Calculated properties

β-phase Si3N4(0001) at coverages of 6.0 NH2 nm⁻² and 6.0 NH nm⁻², reaction Ga-N-H* + AlMe3 → Ga-N-AlMe2* + CH4 (next cycle's ligand exchange; following N-H* + GaMe3 → N-GaMe2* + CH4 and then N-GaMe2* + NH3 → N-GaMe(NH2)* + CH4 and then N-GaMe(NH2)* + NH3 → N-Ga(NH2)2* + CH4; the grafted Ga is bonded to one N and one NH2 of the surface), 1.50 nm² surface cell by r2SCAN+rVV10 → zero-point energy correction to the activation barrier from the adsorbed state -0.14 eV, zero-point vibrational energy (ZPVE) correction to the transition state energy with respect to the isolated reactants -0.03 eV, ZPE correction to the pre-reaction adsorption energy 0.11 eV, ΔZPE (separated reactants → separated products) 0.03 eV